{"formula": "KScZr₂O₆", "sg": "P4/mmm, no. 123", "xc": "SevenNet-l3i5 (machine-learned potential)", "formation energy per atom [eV atom⁻¹]": -2.78}
{"formula": "HfV3Si8", "sg": "Amm2", "xc": "PET-OMAD-S (machine-learned potential)", "formation energy per atom [eV atom⁻¹]": -0.46}
{"formula": "AlTaO4", "sg": "P-1", "case": "P-1 order with 53% unlike pairs", "xc": "MACE-MPA-0 (machine-learned potential)", "formation energy per atom [eV atom⁻¹]": -3.07}
{"formula": "Pb₃Mg₃S₂Se₄", "sg": "P4mm, no. 99", "xc": "PET-MAD-S 1.6 (machine-learned potential)", "formation energy per atom [eV atom⁻¹]": -1.01}
{"formula": "HfZrVN₃", "sg": "P3m1, no. 156", "xc": "PBE", "remark": "doubtful", "formation energy per atom [eV atom⁻¹]": -1.45}
{"formula": "NiCuAl2", "sg": "P4/mmm", "xc": "PBE", "formation energy per atom [eV atom⁻¹]": -0.45}
{"formula": "Ti₄CN₃", "sg": "C2/m, no. 12", "xc": "PBEsol", "remark": "doubtful: it includes the strain energy of another functional's geometry", "formation energy per atom [eV atom⁻¹]": -1.88}
{"formula": "Au₄Ag₂Pd₃Sb₃", "sg": "P3m1, no. 156", "xc": "MACE-MPA-0 (machine-learned potential)", "formation energy per atom [eV atom⁻¹]": 0.12}
{"formula": "HfTaN2", "sg": "P-3m1", "xc": "PBEsol", "formation energy per atom [eV atom⁻¹]": -1.32}
{"formula": "Ca₃Hf₃Si₂C₂", "sg": "P4̄m2, no. 115", "xc": "WC", "remark": "doubtful: it includes the strain energy of another functional's geometry", "formation energy per atom [eV atom⁻¹]": -0.22}
{"formula": "ScLaAl₂O₆", "sg": "P3̄m1, no. 164", "xc": "PBE", "formation energy per atom [eV atom⁻¹]": -3.11}
{"formula": "GeSSe", "sg": "P3m1, no. 156", "xc": "LDA", "formation energy per atom [eV atom⁻¹]": -0.23}
{"formula": "Sn₂Ge₃SiN₈", "sg": "Cm, no. 8", "xc": "r2SCAN", "formation energy per atom [eV atom⁻¹]": -0.09}
{"formula": "Al₄PAsSb₂", "sg": "P1, no. 1", "xc": "LDA", "remark": "doubtful: it includes the strain energy of another functional's geometry", "formation energy per atom [eV atom⁻¹]": -0.30}
{"formula": "TlAu₇O₄", "sg": "C2/m, no. 12", "xc": "r2SCAN", "formation energy per atom [eV atom⁻¹]": -0.08}
{"formula": "AgAuSn₂", "sg": "P3̄m1, no. 164", "xc": "r2SCAN", "remark": "doubtful: it includes the strain energy of another functional's geometry", "formation energy per atom [eV atom⁻¹]": -0.05}
{"formula": "BiRuO₃", "sg": "R3c, no. 161", "xc": "PBE", "remark": "doubtful: it includes the strain energy of another functional's geometry", "formation energy per atom [eV atom⁻¹]": -0.78}
{"formula": "Rb₄AgInH₈", "sg": "Cmmm, no. 65", "xc": "PET-OMAD-S (machine-learned potential)", "formation energy per atom [eV atom⁻¹]": 0.01}
{"formula": "Ta₄CrC₅", "sg": "R3̄m, no. 166", "xc": "PBEsol", "formation energy per atom [eV atom⁻¹]": -0.50}
{"formula": "Hf2ZrGe2O10", "sg": "R3m", "xc": "r2SCAN", "formation energy per atom [eV atom⁻¹]": -2.69}
{"formula": "CsKPb₂Br₆", "sg": "P4/mmm, no. 123", "xc": "PBE+D3", "remark": "doubtful: it includes the strain energy of another functional's geometry", "formation energy per atom [eV atom⁻¹]": -1.48}
{"formula": "Sc₅InN₆", "sg": "P2/m, no. 10", "xc": "PET-OMAD-S (machine-learned potential)", "formation energy per atom [eV atom⁻¹]": -1.70}
{"formula": "NbPI", "sg": "P6̄m2, no. 187", "xc": "MACE-MPA-0 (machine-learned potential)", "remark": "doubtful: it includes the strain energy of another functional's geometry", "formation energy per atom [eV atom⁻¹]": -0.29}
{"formula": "TaNb3Bi4", "sg": "Pmm2", "xc": "PET-MAD-S 1.6 (machine-learned potential)", "formation energy per atom [eV atom⁻¹]": 0.27}
{"formula": "PtTe", "sg": "P6₃/mmc, no. 194", "xc": "PBE", "remark": "doubtful", "formation energy per atom [eV atom⁻¹]": -0.16}
{"formula": "Cd₃Ga₂O₅Cl₂", "sg": "I4/mmm, no. 139", "xc": "r²SCAN+D3(BJ)", "remark": "doubtful: it includes the strain energy of another functional's geometry", "formation energy per atom [eV atom⁻¹]": -1.47}
{"formula": "NbSi₃C₄", "sg": "P3m1, no. 156", "xc": "MACE-MPA-0 (machine-learned potential)", "formation energy per atom [eV atom⁻¹]": -0.10}
{"formula": "Mg2HgIn2Si", "sg": "Pm", "xc": "MACE-MPA-0 (machine-learned potential)", "formation energy per atom [eV atom⁻¹]": 0.02}
{"formula": "β-copper(II) selenide", "xc": "TPSS", "remark": "doubtful: it includes the strain energy of another functional's geometry", "formation energy per atom [eV atom⁻¹]": -0.04, "measured": "formation enthalpy -36.8 kJ/mol (β, 298 K)"}
{"formula": "TaMoSe₄", "sg": "P6̄m2, no. 187", "xc": "rev-vdW-DF2", "formation energy per atom [eV atom⁻¹]": -0.73}
{"formula": "ordered Sn₁.₅Si₀.₅C", "sg": "P3m1, no. 156", "xc": "MACE-MPA-0 (machine-learned potential)", "formation energy per atom [eV atom⁻¹]": 0.42}
{"formula": "TaTiSi₂", "sg": "R3̄m, no. 166", "xc": "PBE", "formation energy per atom [eV atom⁻¹]": -0.29}